formula, space group, theory, mean atomic volume [Å³/atom]
intermetallic Cs3In8Pb, I-4m2, r2SCAN, 38